Q: What does r2SCAN+rVV10 give for the reaction Zn-O + H2 → Zn-H + H-O of one molecule with one Zn-O bond in vitreous Zn2SiO4 (one 3.4 Å bond, chosen for its low-lying saddle point, between the attacked Zn (bonded to 3 O) and the leaving O (bonded to 1 Si and 1 Zn, at 107° and 120° to the bond)) (remark: a learned potential made the glass; other bonds change too; reducing the cations instead may be far more favourable; the attacked bond doesn't fully break; counted from a lower form of the glass)?
A: The ZPE(TS) − ZPE(free gas) − ZPE(empty glass) is 0.11 eV and the zero-point energy correction to the reaction energy (relative to the free gas and the empty glass) is 0.19 eV.

Q: What does r2SCAN+rVV10 give for the reaction Zn-O + NH3 → Zn-NH2 + H-O of one molecule with one Zn-O bond in vitreous ZnSnO3 (one reaction site chosen for a low transition state: 1.92 Å bond, attacked Zn 4-fold coordinated by O, leaving O linked to 2 Zn and 1 Sn, making angles of 123° and 125° with the bond) (remark: a learned potential made the glass; other bonds change too; rough, as the saddle's unstable mode wasn't resolved; the attacked bond doesn't fully break)?
A: The ZPE(TS) − ZPE(free gas) − ZPE(empty glass) is 0.11 eV.